Calculated properties

| Compound | Symmetry | Case | Theory | Remark | Result |
|---|---|---|---|---|---|
| orthorhombic HgCu2SiS4 | Pmn21 | pair: Cu Hg | PET-MAD, in a cluster expansion on structures that the potential relaxed and DFT didn't | - | disordering temperature by a learned potential's cluster expansion 1150 K; temperature of full disorder by a learned potential's cluster expansion 3610 K; share of antisites at 1000 K by a learned potential's cluster expansion 17.6 %; ordering energy by a learned potential's cluster expansion 25 meV per atom |
| Heusler GaMnIr2 | - | pair: Ga Mn | PET-OMATPES, in a cluster expansion on structures that the potential relaxed and DFT didn't | - | disordering temperature by a learned potential's cluster expansion 1310 K; temperature of full disorder by a learned potential's cluster expansion 1370 K; share of antisites at 1000 K by a learned potential's cluster expansion 4.0 %; ordering energy by a learned potential's cluster expansion 41 meV per atom |
| tetragonal Lu4SiS3 | I4/mmm | pair: S Si | PET-MAD, in a cluster expansion on structures that the potential relaxed and DFT didn't | - | disordering temperature by a learned potential's cluster expansion 470 K; temperature of full disorder by a learned potential's cluster expansion 530 K; share of antisites at 1000 K by a learned potential's cluster expansion 75 %; ordering energy by a learned potential's cluster expansion 26 meV per atom |
| orthorhombic Ga2Rh2Sr | Fddd | pair: Ga Rh | PET-MAD, in a cluster expansion on structures that the potential relaxed and DFT didn't | or higher | disordering temperature by a learned potential's cluster expansion 4000 K; temperature of full disorder by a learned potential's cluster expansion 4000 K |